Formula; Symmetry; Functional; d(log moment)/d(log volume); Incompressibility K [GPa]
Ti₉In₂Ga; P4/mmm; r2SCAN; 0.93; 101
TiMnFeGa; F-43m; r2SCAN; 1.21; 112